TlYGeBr6 [#149] / DFT-LDA / bulk modulus: 23 GPa
Sn2HfS2Se4 [#156] / r²SCAN / electron band mass: 0.43 m0
MgCd5Te6 [C222], +4.5% shear strain between [010] and [001] / GGA-PBEsol / computed electronic band gap: 0.79 eV
LuO3 [Cmcm], -2% biaxial strain in the (001) plane / optB88-vdW / D(E) averaged from about 0.2 eV below to about 0.2 eV above E_F: 1.051 states/eV per atom
Zr2NbCo2 [Immm], +3.6% biaxial strain in the (001) plane, other dimensions held / GGA-PBEsol (remark: without LO-TO splitting) / highest phonon wavenumber at q = 0 (without LO–TO splitting): 210 cm-1
CaLaFe2C2 [Imma] / WC / D(E) averaged from about 0.4 eV below to about 0.4 eV above E_F: 0.890 states/eV per atom / excess enthalpy over a mechanical mixture of P4/nmm CaFeC and P4/nmm LaFeC: 16.60 meV per atom
Ca4Sr2GeO8 [#139] / SevenNet-0+D3(BJ) (machine-learned potential) / bulk modulus: 102 GPa
GaInBP3 [#156], uniaxially strained by -3% along [0001], zero transverse strain / AM05 (remark: doubtful: the gap is so narrow that the bands may be crossed or inverted) / computed electronic band gap: 0.13 eV